hexagonal La2O3 (space group P-3m1), O-Y pair (O_i–Y_La), charge -1, spin 1/2, about Cs symmetry, nucleus: La with 8 O at 2.37 to 3.21 Å, 2.39 Å from the atom with the most spin, mean of 2 alike / PBEsol on HSE06 geometries (remark: this charge is never the stable one; the isotropic part lacks core polarization) / isotropic ¹³⁹La hyperfine coupling a -14.3 MHz / axial ¹³⁹La hyperfine coupling b (A∥ = a + 2b) -0.74 MHz